Simulation summary

1. α-cristobalite SiO2(101) with 4.9 single silanols per nm², reaction O-HfBr3* + H2S → O-HfBr2(SH)* + HBr (co-reactant's ligand exchange; following O-H* + HfBr4 → O-HfBr3* + HBr; the grafted Hf is bonded to one O and one OH of the surface), 1.63 nm² cell: transition-state theory on rev-vdW-DF2//r2SCAN+rVV10 (remark: r2SCAN+rVV10 missed its lab check on barriers; the products lie above the transition state) common logarithm of the barrier-crossing frequency per free site, in s⁻¹, from the gas at 1 Torr and 100 °C -4.3, common logarithm of the barrier-crossing frequency per free site, in s⁻¹, from the gas at 1 Torr and 200 °C -3.1, common logarithm of the barrier-crossing frequency per free site, in s⁻¹, from the gas at 1 Torr and 300 °C -2.3, common logarithm of the barrier-crossing frequency per free site, in s⁻¹, from the gas at 1 Torr and 400 °C -1.7, log₁₀ of the first-order rate constant for reaction from the adsorbed state, in s⁻¹, at 100 °C 1.1, log₁₀ of the first-order rate constant for reaction from the adsorbed state, in s⁻¹, at 200 °C 3.3
2. Si(100)-(2×1):F with one F on each dimer atom, etch step (*Si)2(*SiF)SiF + HF(g) → (*Si)2SiF2 + *SiHF (HF breaking the Si-Si dimer bond), 1.18 nm² supercell: transition-state theory on HSE06-D3(BJ)//r2SCAN+rVV10 (remark: r2SCAN+rVV10 missed its lab check on barriers) log10 of the gas-surface reaction rate per open site in s⁻¹ at 1 Torr and 25 °C, gas phase as the initial state -17.9, log10 of the gas-surface reaction rate per open site in s⁻¹ at 1 Torr and 250 °C, gas phase as the initial state -8.8, log10 of the gas-surface reaction rate per open site in s⁻¹ at 1 Torr and 600 °C, gas phase as the initial state -3.9, log10 of the first-order rate constant in s⁻¹ for reaction of the adsorbed reactant at 25 °C -11.4, log10 of the first-order rate constant in s⁻¹ for reaction of the adsorbed reactant at 250 °C -1.1